Compound	System	Theory	Einstein frequency along the stiffest axis (all other atoms fixed) [cm⁻¹]
α-Al$_{2}$O$_{3}$	F$_{O}$, charge -1, C1 symmetry, atom: the defect's F, with 2 Al as neighbours	RPBE at r²SCAN's lattice	520